Ge3SiO8 (space group R-3), -1.2% biaxial strain in the (0001) plane
functional: PBEsol
direction-averaged hole mass m_h (harmonic mean): 0.964 m_e
strain energy per atom: 5.041 meV atom⁻¹
average in-plane normal stress (+ tensile, − compressive): -7.862 GPa

greenockite (CdS)
functional: PBE
direction-averaged hole mass m_h (harmonic mean): 0.327 m_e
polycrystalline shear modulus in the Voigt-Reuss-Hill approximation: 17.08 GPa
isotropic Young's modulus in the Voigt–Reuss–Hill (VRH) scheme: 46.31 GPa
c11: 77.66 GPa
c12: 44.55 GPa
observed: hole mass = 0.8 m_e (wurtzite), shear modulus = 15 GPa (hexagonal, polycrystal, 293 K), Young's modulus = 41 GPa (polycrystal, 298 K), C11 = 85.8 GPa, C12 = 52.1 GPa (hexagonal (6mm), single crystal)

Pb2ZrTiO6 (lead zirconium titanium oxide) (space group P4mm), (001) in-plane biaxial strain of -1%
functional: AM05
direction-averaged hole mass m_h (harmonic mean): 0.506 m_e

ordered ZnSe0.6Te0.4 (space group Imm2), uniaxial strain ∥ [001]: +1%
functional: r2SCAN
direction-averaged hole mass m_h (harmonic mean): 0.392 m_e
strain energy per atom: 0.332 meV atom⁻¹
uniaxial tensile stress (negative in compression): 0.483 GPa

Sc3GaAlN5 (scandium gallium aluminum nitride) (space group I4mm), (001) in-plane biaxial strain of -0.75%
functional: r2SCAN
direction-averaged hole mass m_h (harmonic mean): 0.342 m_e
strain energy per atom: 1.653 meV atom⁻¹
average in-plane normal stress (+ tensile, − compressive): -3.196 GPa

Zr3Se2S4 (space group P-1), (001) in-plane biaxial strain of +1%
functional: TASK
direction-averaged hole mass m_h (harmonic mean): 0.834 m_e

2H-WSSe (space group P63mc)
functional: PBE
direction-averaged hole mass m_h (harmonic mean): 0.710 m_e

CsRbSc2Se4 (cesium rubidium scandium selenide) (space group C2/m), uniaxial strain ∥ [001]: -0.5%
functional: LDA
direction-averaged hole mass m_h (harmonic mean): 0.375 m_e

Cd7SeSTe5 (space group Cm), using the Hg7SeSTe5 cell parameters
functional: r2SCAN
direction-averaged hole mass m_h (harmonic mean): 0.218 m_e

gamma-MgH2
functional: TPSS
direction-averaged hole mass m_h (harmonic mean): 1.191 m_e

WMoS2Se2 (space group P3m1), under biaxial strain of +1% in the (0001) plane, other dimensions fixed
functional: GFN1-xTB (tight binding)
direction-averaged hole mass m_h (harmonic mean): 0.641 m_e
strain energy per atom: 2.226 meV atom⁻¹
average in-plane normal stress (+ tensile, − compressive): 1.916 GPa

ordered Sn0.5Si0.5O2 (space group P21)
functional: PBEsol
direction-averaged hole mass m_h (harmonic mean): 4.629 m_e

TiSiO4 (space group F-43m)
functional: r2SCAN
remark: doubtful
direction-averaged hole mass m_h (harmonic mean): 1.667 m_e

CdCl2 (cadmium chloride), two-dimensional crystal
functional: r2SCAN
remark: doubtful
direction-averaged hole mass m_h (harmonic mean): 1.124 m_e

ordered Ga0.8Al0.2P (space group R3m)
functional: r2SCAN
direction-averaged hole mass m_h (harmonic mean): 0.252 m_e

WSe2 (tungsten selenide), two-dimensional crystal
functional: r2SCAN+rVV10
direction-averaged hole mass m_h (harmonic mean): 0.421 m_e

ordered In0.4Al0.6As (space group R3m), under biaxial strain of +3% in the (0001) plane, other dimensions fixed
functional: LAK
direction-averaged hole mass m_h (harmonic mean): 0.196 m_e
strain energy per atom: 21.22 meV atom⁻¹
average in-plane normal stress (+ tensile, − compressive): 4.153 GPa

Pb2SnTiO6 (lead tin titanium oxide) (space group R3m)
functional: r2SCAN
direction-averaged hole mass m_h (harmonic mean): 0.781 m_e

LiNaCo2O4 (space group C2/m)
functional: RPBE
remark: doubtful
direction-averaged hole mass m_h (harmonic mean): 4.667 m_e

SnGeSSe (space group Pm), (001) in-plane biaxial strain of +3%
functional: GLLB-SC
direction-averaged hole mass m_h (harmonic mean): 0.524 m_e

PbSi7C8 (space group Pm)
functional: TPSS
direction-averaged hole mass m_h (harmonic mean): 0.598 m_e

CuGaPCl (space group I212121), -1.5% biaxial strain in the (001) plane
functional: PBE
direction-averaged hole mass m_h (harmonic mean): 0.646 m_e
strain energy per atom: 2.176 meV atom⁻¹
average in-plane normal stress (+ tensile, − compressive): -0.948 GPa

NaAuC2N2 (space group R-3)
functional: r2SCAN
remark: doubtful
direction-averaged hole mass m_h (harmonic mean): 0.423 m_e

ZrSiC2 (space group Cm), at 1.5 GPa
functional: optB86b-vdW
direction-averaged hole mass m_h (harmonic mean): 1.609 m_e

In2SeS (space group P-6m2)
functional: LDA
direction-averaged hole mass m_h (harmonic mean): 0.149 m_e

AlBN2 (space group Cm), -1% biaxial strain in the (001) plane
functional: PW91
remark: doubtful
direction-averaged hole mass m_h (harmonic mean): 0.942 m_e

CsKAgSbCl6 (space group F-43m)
functional: optB88-vdW
direction-averaged hole mass m_h (harmonic mean): 0.398 m_e

Ag2TaNbO6 (silver tantalum niobium oxide) (space group R3)
functional: PBEsol
direction-averaged hole mass m_h (harmonic mean): 1.760 m_e

NiO (nickel oxide) (space group R-3m), uniaxially strained by +2% along [11-20], zero transverse strain
functional: PBEsol
remark: doubtful
direction-averaged hole mass m_h (harmonic mean): 1.008 m_e
observed: unstrained NiO (rocksalt, Fm-3m): hole mass = 6 m_e

4H-SiC, (0001) in-plane biaxial strain of -3.6%
functional: GFN1-xTB (tight binding)
direction-averaged hole mass m_h (harmonic mean): 1.052 m_e
strain energy per atom: 47.88 meV atom⁻¹
average in-plane normal stress (+ tensile, − compressive): -19.85 GPa
observed: unstrained SiC (4H, P63mc): hole mass = 1 m_e (300 K)

Sc2BiAlO6 (scandium bismuth aluminum oxide) (space group R3)
functional: PBEsol
direction-averaged hole mass m_h (harmonic mean): 8.023 m_e

MoSeTe, sheet, +2.4% biaxial strain in its plane
functional: PBEsol
direction-averaged hole mass m_h (harmonic mean): 0.608 m_e
strain energy per atom: 13.27 meV atom⁻¹
mean normal membrane stress (tension positive): 2.712 N/m